Simulation summary

scalar-relativistic r2SCAN gives a pair of neutral Ni and Lu atoms in vacuum (in the lowest electronic state located) a highest occupied molecular orbital energy at a separation of 0.7 Å of -3.69 eV, a highest occupied molecular orbital energy at a separation of 0.8 Å of -3.55 eV, a highest occupied molecular orbital energy at a separation of 0.9 Å of -3.52 eV, a highest occupied molecular orbital energy at a separation of 1 Å of -3.39 eV, a highest occupied molecular orbital energy at a separation of 1.1 Å of -3.28 eV and a highest occupied molecular orbital energy at a separation of 1.2 Å of -3.17 eV.

r2SCAN+rVV10 predicts that the reaction Hf* + 4 Cl* + HI(g) → Hf vacancy + HfCl3I(g) + HCl(g) at a top Hf atom (originally bonded to 4 O and 3 Cl) on HfO2(-111) (monoclinic, chlorinated surface, 9.2 Cl/nm²) (lateral cell area of 1.31 nm²) (remark: this method missed its lab check on which materials etch; includes the strain of a crowded layer; may include a rearrangement of the surface) has a ΔE_overall per atom removed of 1.65 eV.

HSE06 ΔSCF on r2SCAN+rVV10 geometries gives a Cl atom (in Cl2HOZr; bonded to Zr; accepting an H bond from O; one of 2 alike) of the adsorbed product of the step O-ZrCl3* + H2O → O-ZrCl2(OH)* + HCl (earlier: ZrCl4 binds at O-H and loses Cl as HCl) on amorphous InGaZnO4 with 6.9 OH per nm² (coverage 0.86 per nm²) (remark: its lab check passed, but had no case like this; one small patch, and a learned potential made the glass; the surface is metastable, as it has a lower form; the product may have lower forms) a Cl 2p3/2 core-electron binding energy (CEBE) from the adsorbate-free substrate's vacuum level on a scale anchored to one measured line of 202.95 eV.

PBE0-D3(BJ)//ωB97X-D3(BJ) predicts that the gas-phase dissociative ionization e⁻ + AlCl2(NMe3) → AlCl2 + NMe3⁺ + 2 e⁻ (remark: not checked against measurements) has a thermochemical threshold at 0 K of 8.97 eV.

ωB97M-V//ωB97X-D3(BJ) gives the gas-phase dissociative ionization e⁻ + MoCl4(NEt2) → MoCl3(NEt2) + Cl⁺ + 2 e⁻ (remark: not checked against measurements) a thermochemical threshold at 0 K of 15.22 eV.

CCSD(T)//ωB97X-D3(BJ) gives the gas-phase dissociative ionization e⁻ + CHFBr2 → CHBr2 + F⁺ + 2 e⁻ a thermochemical threshold at 0 K of 21.89 eV.

CCSD(T)//ωB97X-D3(BJ) gives the gas-phase dissociative ionization e⁻ + AlCl3(NCMe) → AlCl2(NCMe)⁺ + Cl + 2 e⁻ (NCMe: acetonitrile) (remark: not checked against measurements) a thermochemical threshold at 0 K of 11.04 eV.

HSE06 ΔSCF on r2SCAN+rVV10 geometries predicts that a surface Si atom (bonded to H and 2 Si, and to C of the adsorbate; 1.4 Å below the adsorbate-free surface's top heavy atom) beside reacted benzaldehyde (inserted into a surface Si-Si bond) on Si(100)-2×1 surface saturated with H–Si–Si–OH dimers, all oriented the same way within a row (surface coverage 0.85 nm⁻²) (remark: its lab check passed, but had no case like this; other products may be lower) has a Si 2p3/2 core-electron binding energy (CEBE) from the adsorbate-free substrate's vacuum level on a scale anchored to one measured line of 104.02 eV and a Si 2p3/2 BE shift from the substrate signal of 0.34 eV.

scalar-relativistic LDA predicts that a pair of neutral Cr and Os atoms in vacuum (pair energy minus the sum of the isolated-atom energies, lowest state found) (remark: not checked against measurements) has a V(r = 0.3 Å) of 10063.5 eV, a V(r = 0.35 Å) of 6694.6 eV, a V(r = 0.4 Å) of 4546.5 eV, a V(r = 0.45 Å) of 3171.7 eV, a V(r = 0.5 Å) of 2274.4 eV and a V(r = 0.6 Å) of 1234.8 eV.

transition-state theory on optB88-vdW//r2SCAN+rVV10 gives HfCl4 adsorbed on α-cristobalite SiO2(101) surface with 4.9 Cl atoms per nm² (lateral cell area: 1.63 nm²) (remark: not checked against measurements) a log10 of the molecular desorption rate constant in s⁻¹ at 150 °C of 12.1 and a log10 of the molecular desorption rate constant in s⁻¹ at 250 °C of 12.9.

r2SCAN+rVV10 gives a B(As) center in zinc-blende indium monoarsenide (#216) a number of unpaired electrons (q = 0) of 0.0, a number of unpaired electrons (q = -1) of 1, a number of unpaired electrons (q = -2) of 0.0 and a B local moment for q = -1 (PAW sphere) of 0.07 Bohr magnetons.

binary-encounter-Bethe (BEB) theory on Hartree-Fock orbitals with an ωB97M-V threshold gives gaseous Zn(NiPr2) (name: (diisopropylamido)zinc) (remark: not checked against measurements) a peak total electron-impact ionisation cross-section of 20.9 Å² and an electron energy at the peak of the ionisation cross section of 76 eV.

HSE06-D3(BJ)//r2SCAN+rVV10 predicts that the reaction BH3(g) → BH2* + H* (dissociative adsorption; BH2 goes to the C atom and H to the Si atom) at an atom of a step's edge and a top atom bonded to it (bare C and bare Si) on otherwise H-covered 4H-SiC(0001) with bilayer steps (2.62 nm² cell) (remark: not checked against measurements) has an E(product) − E(separated reactants) of -3.33 eV.

r2SCAN+rVV10 predicts that the reaction Hf(NO3)4 → Hf(NO3)3* + NO3* (with one of the surface's OH pulled off it and onto the Hf) on amorphous Ta2O5 with 4.7 OH per nm² (1.27 nm² cell) (remark: one patch of a glass that a learned potential made; the slab has a lower form) has a Bader charge of the reacting Ta atom at the transition state of 3.04 e and a Bader charge of the reacting Hf atom at the transition state of 2.69 e.

RPBE on rescaled r2SCAN geometries predicts that a suspended (110)-oriented film, 0.62 nm in thickness, of CoSi (cobalt monosilicide) (#198) (12 atomic planes, top and bottom surfaces Si-terminated, each truncated 0.58 Å outside the adjacent Co/Si plane, at 300 K with current in the [001] direction) (remark: not checked against measurements; functionals differ widely on its moments) has a ballistic Landauer conductance per width of 2.90 G₀/nm, a ballistic Landauer conductance per cross-sectional area G/A of 0.356 ×10¹⁵ S/m², a ballistic G/A as a fraction of the bulk value of 4.73, a bulk-normalized conductivity (CRTA, same τ as bulk) of 4.87 and a percentage of ballistic conductance carried by majority-spin electrons of 50 %.

LAK on r2SCAN geometries gives Ge (Fd-3m) with Ga on 0.463% of the Ge sites (2.0×10²⁰ cm⁻³) (periodic array of neutral dopants, at the undoped r2SCAN lattice, no spin-orbit coupling, conduction band edge taken at L) (remark: not checked against measurements) a CBM-referenced Gamma-valley energy of the dopant-free host of 0.032 eV, a change in Γ-valley energy upon doping, measured from the conduction band edge of 0.005 eV, an energy separation of the Δ valley at 0.81 ΓX from the conduction band edge in the undoped material of 0.301 eV and an energy shift upon doping of the conduction valley at 0.81 of the Γ–X distance, measured from the band edge of -0.003 eV.